DFT results

Crystal, System, Method, Remark, ²H C_Q [MHz], Asymmetry parameter η of the electric field gradient tensor
reduced-density amorphous InGaZnO₄ (ρ = 5.24 g cm⁻³), "H atom (neighbours Zn at 1.73 Å (which has 3 O), Zn at 1.78 Å (3 O); nearest O at 2.88 and 2.93 Å) at interstitial H (charge -1; as H on metal; nearest metals Zn at 1.7 Å, Zn at 1.8 Å, Zn at 3.5 Å, Ga at 3.6 Å and In at 3.7 Å)", LAK on r²SCAN geometries, "such values missed their lab check, which had only other elements; a learned potential made the glass; usually not the lowest form at this charge; includes a lasting rearrangement of the glass", 0.064, 0.08